First-principles data

crystal, symmetry, system, functional, remark, result, experimental value
TiGaB, P-6m2, ε_biax = +0.5% in the (0001) plane, GGA-PBEsol, without LO-TO splitting, top zone-centre optical mode 627 cm-1, -
B3PAsSb, P3m1, "(0001) plane strained biaxially by -2.25%, remaining dimensions unchanged", PET-MAD-S 1.6 (machine-learned potential), without LO-TO splitting, top zone-centre optical mode 824 cm-1, -
Pb3Cd2S3Te2, R3m, -, HSE06 hybrid DFT, -, computed energy band gap 1.09 eV, -
Co2Al5, C2/m, -, GGA-PBEsol, -, resistivity ρ at 300 K 22.3 μΩ·cm, -
AlRhPdZn, F-43m, -, SCAN+rVV10, -, heat of formation -0.86 eV atom⁻¹, -
Al2LaInSi, I4mm, -, r2SCAN meta-GGA, -, ρ 5.120 g/cc; mean NN distance 2.755 Å; unit cell dimension a 4.369 Å; cell parameter along the c axis 11.41 Å; average distance from the Al site to its 8 nearest neighbors 2.870 Å, -
α-Zr, -, -, GGA-PBEsol, -, e-ph resistivity at 300 K (I ∥ ab) 54.10 μΩ·cm; phonon resistivity ρ_ph parallel to c at T = 300 K 43.85 μΩ·cm; EPC constant λ 0.737; electronic mean free path at T = 300 K 3.042 nm, "resistivity = 40 μΩ cm (hcp, 293 K), resistivity = 42.4 μΩ cm (hexagonal, 293 K), electron–phonon coupling constant = 0.41 (hcp)"
Li2Mg2InGaO6, C2, -, GGA-PBEsol, -, "computed direct gap E_g,dir 3.118 eV", -